First-principles data

F-terminated Si0.5Ge0.5(100)-(2×1) surface with one F per dimer atom, etch step (*Ge)2SiF2 + F(g) → (*Ge)SiF3 + *Ge• (F• breaking the Si-Ge back bond, from the Si side; once the site has reacted with 1 F2), at a site where one Si atom starts bonded to F at 1.58, F at 1.59, Ge at 2.37, Ge at 2.37 Å, 1.22 nm² cell | rev-vdW-DF2//r2SCAN+rVV10 (remark: not checked against measurements; a structure isn't fully relaxed; its electronic state is in doubt; one random arrangement of the alloy) | ΔE from the separated reactants to the product: -4.45 eV
the reaction Co(CH3)Cl* + H* → CoCl* + CH4* on Co(0001) | RPBE//rev-vdW-DF2 (remark: this method puts whole depositions too far uphill) | reaction energy E_rxn, non-interacting separate adsorbates: -0.53 eV
dissociation of adsorbed HCN into adsorbed CN and H on the Al/Ir-terminated IrAl(110) surface | optB88-vdW//rev-vdW-DF2 (remark: not checked against measurements) | reaction energy E_rxn, non-interacting separate adsorbates: -0.52 eV
CH2CC(a) → CHCC(a) + H(a) on the Al-terminated (001) face of θ-CuAl2 | rev-vdW-DF2 (remark: not checked against measurements; the surface itself rearranges) | reaction energy E_rxn, non-interacting separate adsorbates: 0.61 eV
amorphous SiBCN network in which 8% of the atoms are hydrogen (simulation cell Si28B24N54C8H10), reaction Si-C + H2 → Si-H + H-C of one molecule with one Si-C bond, at one 1.96 Å bond picked as typical, with the attacked Si bonded to 3 N and 1 C, and the leaving C to 1 B and 3 Si at angles of 80°, 108° and 134° to the bond | r2SCAN+rVV10 (remark: this method missed its lab check on reaction energies; the glass is a bond-switching model; other bonds change too; this glass's gap and easiest reactions may be those of defects) | reaction energy ΔE referenced to the isolated molecule and the bare glass, negative if favorable: 0.67 eV
a-SiCN:H with 39 at.% H (modeled as Si36N22C28H54), reaction Si-N + NH3 → Si-NH2 + H-N of one molecule with one Si-N bond, at one 1.72 Å bond picked as typical, with the attacked Si bonded to 3 N and 1 C, and the leaving N to 1 H and 2 Si at angles of 118° and 128° to the bond | rev-vdW-DF2 on r2SCAN+rVV10 geometries (remark: the same calculation in r2SCAN+rVV10 missed its lab check on reaction energies; the glass is a bond-switching model; other bonds change too) | reaction energy ΔE referenced to the isolated molecule and the bare glass, negative if favorable: 0.73 eV
OH-terminated amorphous SiO2 (4.1 OH nm⁻²), reaction [C4H7O2]* + MoCl5 → Cl* + [C4H7O2]MoCl4 at a full inhibitor layer of butanoic acid (bound by nPrCOOH + OH* → C4H7O2* + H2O; 3.4 per nm²), 1.45 nm² cell | HSE06-D3(BJ)//r2SCAN+rVV10 (remark: not checked against measurements; one patch of a glass that a learned potential made; the slab has a lower form) | ΔEr for forming the adsorbed products from the non-interacting reactants: -0.97 eV
dissociation of adsorbed Al(CH3)BrCl into adsorbed Al(CH3)Br and Cl on the Al/Sc-terminated Al3Sc(111) surface | rev-vdW-DF2 (remark: this method puts whole depositions too far uphill) | reaction energy E_rxn, non-interacting separate adsorbates: -0.12 eV
clean Si(001)-2x1, Ge top layer, reaction C (second layer) + Ge (top layer) → C (top layer) + Ge (second layer) (direct exchange between the top two layers; the two bonded atoms swap places directly, with no adatom or vacancy to help), 2.36 nm² cell | RPBE//r2SCAN+rVV10 (remark: not checked against measurements) | E_rxn: 0.29 eV
borophosphosilicate glass with three B and two P to 14 Si (modelled as Si28B6P4O75), reaction Si-O + H2O → Si-OH + H-O of one molecule with one Si-O bond, at one 1.66 Å bond picked for a low transition state, with the attacked Si bonded to 4 O, and the leaving O to 1 P and 1 Si at an angle of 123° to the bond | rev-vdW-DF2 on r2SCAN+rVV10 geometries (remark: the same calculation in r2SCAN+rVV10 missed its lab check on reaction energies; the glass is a bond-switching model; other bonds change too; the molecule splits at another bond first) | reaction energy ΔE referenced to the isolated molecule and the bare glass, negative if favorable: -0.40 eV
reaction CH3CNCH3* + O* → CH3NCCH2* + OH* on the Ru(10-11) surface | r2SCAN+rVV10//rev-vdW-DF2 (remark: not checked against measurements) | reaction energy E_rxn, non-interacting separate adsorbates: 0.20 eV
splitting of CH2CHCHN(CH2)CH2* into CH2NCH2* and CH2CHCH* on the NiSi2(111) surface with silicon as the outermost layer | RPBE//rev-vdW-DF2 (remark: not checked against measurements) | reaction energy E_rxn, non-interacting separate adsorbates: -0.05 eV
reaction MoO(OH)Br2* + H* → MoOBr2* + H2O* on the Mo(111) surface | r2SCAN+rVV10//rev-vdW-DF2 (remark: this method puts whole depositions too far uphill) | reaction energy E_rxn, non-interacting separate adsorbates: 0.96 eV
loss of one H atom from adsorbed CH2NH to the Pt(111) surface, leaving CHNH* and H* | RPBE//rev-vdW-DF2 (remark: not checked against measurements) | reaction energy E_rxn, non-interacting separate adsorbates: -0.23 eV
surface reaction between WCl5* and SiH3* giving WCl4* and SiH3Cl* on tungsten (110) | RPBE//rev-vdW-DF2 (remark: this method puts whole depositions too far uphill) | reaction energy E_rxn, non-interacting separate adsorbates: -0.19 eV
elementary step *Al(N(CH3)2)Cl2 → *Al(N(CH3)2)Cl + *Cl on NiAl(110) (Al/Ni-terminated) | rev-vdW-DF2 (remark: this method puts whole depositions too far uphill) | reaction energy E_rxn, non-interacting separate adsorbates: 0.31 eV